When AlAs$_{4}$GaIn$_{8}$P$_{6}$ in P1 is calculated with AM05 (remark: doubtful: it includes the strain energy of another functional's geometry), the energy of mixing from In4GaP3As2 and In4AlP3As2 in the Cm structure is 0.192 meV/atom.